Simulation summary

Calculations on Mo₃ReS₈ in Pmm2 (-3% equibiaxial strain in (010), other strain components zero) with LDA yield a density of states N(E) averaged over approximately E_F ± 0.4 eV of 0.226 states/eV per atom.